First-principles data

When CrFe4B2Si (space group I4/mcm) is calculated with LDA (remark: doubtful: it includes the strain energy of another functional's geometry), the formation energy is -0.42 eV per atom.
When PtPdGeSi (space group Pmn21) is calculated with GGA-PBE, the formation energy is -0.53 eV per atom.
When Ba3 Cl4 F4 Sr1 (space group I4mm) is calculated with r2SCAN+rVV10 (remark: doubtful: it includes the strain energy of another functional's geometry), the formation energy is -3.68 eV per atom.
We ran SevenNet-0+D3(BJ) (machine-learned potential) on BaTeO3 (space group P21/m) and found that its formation energy is -2.06 eV per atom.
We ran rSCAN on Br3 Cl3 Cs2 Sn1 (space group Fmm2) and found that its formation energy is -1.65 eV per atom.
When Al6 B1 Ga4 In1 Sb12 (space group Cm) is calculated with TPSS (remark: doubtful: it includes the strain energy of another functional's geometry), the formation energy is -0.04 eV per atom.
When CaMgWMoO8 (space group I-4) is calculated with GGA-PBE, the formation energy is -2.42 eV per atom.
We ran LDA on Ti6C5N (space group C2/m) and found that its formation energy is -1.17 eV per atom.